DFT results

Crystal  Symmetry  Theory  Average imaginary part of the interband relative permittivity (800–2500 nm)
Hf7Bi  I4/mmm, tetragonal  r2SCAN  44
NdIrGe  Pnma, orthorhombic  r2SCAN  41
Zr2Pd4GaAl  P-3m1, trigonal  r2SCAN  20
Y4GeAs2Se  P2/m, monoclinic  r2SCAN  13
Co2IrSb6  P-31m, trigonal  r2SCAN  26
Ti4CuSnN2  P-6m2, hexagonal  r2SCAN  50
La2Pd6Cu  C2/m, monoclinic  r2SCAN  29
LaRh2GaSb  P4/nmm, tetragonal  r2SCAN  28
YbMo2Al4  I4/mmm  r2SCAN  33
Mg2IrSi2  C2/m  r2SCAN  25
YRh3As  I4mm, tetragonal  r2SCAN  46
Hf2NiAs  P21/m  r2SCAN  33
Nb4AlC2As  P-6m2  r2SCAN  32
Ti2MnRh3  Cmmm, orthorhombic  r2SCAN  31
Ag12Al3Sn  P4/mmm, tetragonal  r2SCAN  25
PdAg2Au6  C2/m  r2SCAN  23
HfTaPt4  C2/m, monoclinic  r2SCAN  13
Mo2CrB2  Immm, orthorhombic  r2SCAN  49
La2PtSi3  P6/mmm, hexagonal  r2SCAN  17
ZrPd8Zn2  C2/m, monoclinic  r2SCAN  44
Y6Ge3SeS2  C2/m, monoclinic  r2SCAN  13
LaPdAuSn2  I-4m2, tetragonal  r2SCAN  18
La3RuIn3Ge2  P-62m, hexagonal  r2SCAN  18
Ba3Pt3Sn  Cmcm, orthorhombic  r2SCAN  23
ScZr4Te8  R-3m, rhombohedral  r2SCAN+rVV10  9.5
TiNb2Ir3  Cmmm  r2SCAN  34
Y2RhAuGa4  Amm2, orthorhombic  r2SCAN  27
UCoGa  P-62m, hexagonal  r2SCAN  40
Hf3MnRh2  P4/mmm, tetragonal  r2SCAN  25
ScTa2Ru2  Cmcm  r2SCAN  35
Zr4GeTe4  C2/m  r2SCAN+rVV10  12
Ti5MnRu4  P4/mmm  r2SCAN  24